1. Mg3BeSe2Te2 (R3m): HSE density 3.797 g/cc, mean distance to the closest neighbouring atom 2.536 angstrom, a-axis length 4.225 angstrom, unit-cell edge length c 42.03 angstrom, avg. NN distance at the Be site (4 neighbors) 2.521 angstrom
2. BaPdGa (P-6m2): vdW-DF3-opt1 cell volume per atom 26.1 Å^3/atom
3. Ga3BP4 (Pmm2): PET-OMAD-S (machine-learned potential) Hill shear modulus 56.77 GPa, VRH Young's modulus 141.4 GPa, νH 0.246, empirically estimated Vickers hardness 8.572 GPa, polycrystalline P-wave velocity 6.442 km/s, vt (polycrystal) 3.741 km/s
4. YTa3Al8 (R3m): GGA-PBEsol D(E) averaged from about 0.4 eV below to about 0.4 eV above EF 0.478 states/eV per atom, Hill shear modulus 84.18 GPa, VRH Young's modulus 206.9 GPa, elastic constant C11 243.4 GPa, elastic constant C12 74.85 GPa, elastic constant C13 78.11 GPa
5. In2Al2PSb3 (R3m), on the lattice of In2Ga2PSb3: r²SCAN mean distance to the closest neighbouring atom 2.609 angstrom, avg. NN distance at the Al site (4 neighbors) 2.634 angstrom
6. SrNi2As2 (I4/mmm), +3% equibiaxial strain in (100), other strain components zero: GGA-PBEsol (remark: without LO-TO splitting) highest phonon wavenumber at q = 0 (without LO–TO splitting) 234 cm-1
7. ordered Ba0.25Ca0.75S (Cmmm), strained +4.5% in shear between [001] and [100]: r2SCAN+rVV10 E_strain 8.579 meV atom⁻¹, shear stress τ 2.423 GPa
8. Zn2MgO3 (P-3m1): r²SCAN cell volume per atom 9.6 Å^3/atom
9. NbRh2 (Cmmm): optB88-vdW D(E) averaged from about 0.2 eV below to about 0.2 eV above EF 0.683 states/eV per atom
10. ordered Au2Te0.5Se2.5 (I4/m), cell parameters taken from Ag4TeSe5: optB88-vdW D(E) averaged from about 0.2 eV below to about 0.2 eV above EF 0.433 states/eV per atom
11. Na2PbGeSe4 (Cm), (010) plane strained biaxially by +0.75%: HSE a-axis length 7.661 angstrom, unit-cell edge length b 10.26 angstrom, unit-cell edge length c 6.311 angstrom, density 5.169 g/cc, mean distance to the closest neighbouring atom 2.587 angstrom, shortest Ge nearest-neighbour distance 2.354 angstrom
12. delafossite cuprous aluminate (R-3m), (10-10) plane strained biaxially by +3%: HSE calculated Eg^dir 3.978 eV